DFT results

Calculations on the (010) surface of CoPt3Ni2 (space group Cmmm) (11.4 Å film) with GAM (remark: doubtful: it includes the strain energy of another functional's geometry) yield a specific surface energy of 2.0 J/m^2.